Calculated properties

When the (111) facet of GaTi₃ [Pm3̄m, cubic] (slab thickness = 13.7 Å) is calculated with SG4, the work function φ is 4.26 eV.

When the (010) facet of ZrHfN₂ [C2/m, monoclinic] (slab thickness = 4.7 Å) is calculated with r2SCAN meta-GGA, the work function φ is 3.80 eV.

When the (101̄0) facet of Sn₂In₃RhSc₃ [P6̄2m, hexagonal] (slab thickness = 12.7 Å) is calculated with GGA-PBEsol, the work function φ is 3.84 eV.

When the (110) facet of Cu₂PdPt [Fm3̄m, cubic] (slab thickness = 6.3 Å) is calculated with GGA-PBEsol, the work function φ is 5.34 eV.

When the (110) facet of Cu₂ScMg [Fm3̄m, cubic] (slab thickness = 6.7 Å) is calculated with GGA-PBEsol, the work function φ is 3.71 eV.

We ran r2SCAN meta-GGA on the (100) facet of InNi₂Np₂ [P4/mbm, tetragonal] (slab thickness = 7.0 Å) (remark: not the ground state) and found that its work function φ is 3.08 eV.

When the (010) surface of MnAlB [C2/m] (7.3 Å film) is calculated with DFT-LDA, the work function φ is 4.70 eV.

When the (110) facet of Zr₂HfCN₂ [I4/mmm, tetragonal] (slab thickness = 4.6 Å) is calculated with r²SCAN+D3(BJ), the work function φ is 2.49 eV.

We ran MS-B86bl on the (110) facet of BiNiTe [Pmn2₁, orthorhombic] (slab thickness = 12.7 Å) and found that its work function φ is 4.32 eV.

When the (110) surface of TaNbMo2 [P4/mmm] (4.5 Å film) is calculated with HSE06 hybrid DFT, the work function φ is 4.52 eV.

When the (10-10) surface of MgIn2 [P-62m] (14.5 Å film) is calculated with SG4, the work function φ is 3.67 eV.

When the (001) facet of Mo₈TaTi₃ [Immm, orthorhombic] (slab thickness = 14.3 Å) is calculated with r²SCAN+SOC, the work function φ is 4.12 eV.

We ran optB86b-vdW on the (100) facet of AlCuCa [I4/mmm, tetragonal] (slab thickness = 4.3 Å) and found that its work function φ is 3.24 eV.

When a neutral vacancy on the I sublattice in a sheet of CdI₂ (cadmium iodide) (36-atom simulation cell) is calculated with DFT-LDA (remark: doubtful), the work function φ is 4.07 eV.

We ran r²SCAN+SOC on the (110) facet of Mo₁₀Ta [C2/m, monoclinic] (slab thickness = 8.3 Å) and found that its work function φ is 4.07 eV.

When the (100) surface of SrCa2Zn2 [Cmmm] (8.8 Å film) is calculated with GGA-PBEsol, the work function φ is 2.86 eV.